DFT results

We ran r²SCAN+rVV10 on a freestanding ZrO2 membrane with (011) faces and 4 cation layers, derived from the polar oIII polymorph (Pca2_1) (polarization along c, 1 F⁻ adsorbed on the positive surface and 1 O replaced by F on the negative surface per 38 Å² cell) (remark: not checked against measurements; rough, as the bare film leaves this phase) and found that its energy change from the bare film (per pair of charges put on the faces, taking up HF and giving off H2O, negative if favorable) is -1.843 eV.
We ran r²SCAN+rVV10 on a freestanding Hf0.5Zr0.5O2 membrane with (001) faces and 4 cation layers, derived from the polar oIII polymorph (Pca2_1) (P ∥ c, alternating Hf/Zr planes, 1 × (OH⁻ on the P+ face, H⁺ on the P− face) adsorbed per 26 Å²) (remark: not checked against measurements; rough, as the bare film leaves this phase) and found that its energy change from the bare film (per pair of charges put on the faces, taking up H2O, negative if favorable) is -1.111 eV.